{"compound": "Sc2CF2", "space_group": "R-3m, rhombohedral", "system": "+2.25% (0001) biaxial strain, out-of-plane dimension fixed", "method": "HSE06+D3", "calculated band-gap energy [eV]": 2.06}
{"compound": "ScY3Ga2N6", "space_group": "P3m1, trigonal", "method": "r2SCAN", "remark": "without LO-TO splitting", "highest optical phonon frequency at Γ [cm-1]": 690}
{"compound": "KLiWO4 (lithium potassium tungstate)", "space_group": "I-4, tetragonal", "method": "r2SCAN", "remark": "doubtful", "directionally averaged hole effective mass (harmonic mean) [m₀]": 6.505}
{"compound": "Mg4Bi2AsPO12", "space_group": "Amm2, orthorhombic", "method": "HISS+SOC", "calculated band-gap energy [eV]": 5.08}